Calculated properties

clean α-Al2O3(1-102), surface Al atom (bonded to 5 O, and to Cl of the adsorbate; 0.2 Å below the adsorbate-free surface's top heavy atom; one of 2 alike) beside intact adsorbed HfCl4, surface coverage 0.82 nm⁻²
functional: r²SCAN ΔSCF on r²SCAN+rVV10 geometries
remark: its lab check passed, but had no case like this; its calibration, in a metal, may not carry over
binding energy E_b of the aluminum 2p3/2 level with respect to the vacuum level of the surface without adsorbates (calibrated to one measured line): 79.23 eV

bare Al(111), surface Al atom (bonded to 7 Al, and to N of the adsorbate; 0.3 Å above the adsorbate-free surface's top heavy atom) beside intact adsorbed N2H4, coverage 0.91 per nm²
functional: RPBE ΔSCF on r²SCAN+rVV10 geometries
remark: its lab check passed, but had no case like this
Al 2p3/2 binding energy (referenced to the Fermi level, calibrated to one measured line): 73.05 eV
ΔE_B(Al 2p3/2) relative to the substrate line: 0.41 eV

NH2/H-terminated AlN(10-10) (one NH2 on each top-layer Al, one H on each top-layer N), Al atom (in CH6AlN2; bonded to N and C, and to 2 N of the surface) of the adsorbed product of the step N-AlMe2* + N2H4 → N-AlMe(NHNH2)* + CH4 (earlier: AlMe3 monomer binds at N-H and loses Me as CH4), surface coverage 1.08 nm⁻²
functional: r²SCAN ΔSCF on r²SCAN+rVV10 geometries
remark: its lab check passed, but had no case like this; its calibration, in a metal, may not carry over; the product may have lower forms
binding energy E_b of the aluminum 2p3/2 level with respect to the vacuum level of the surface without adsorbates (calibrated to one measured line): 77.30 eV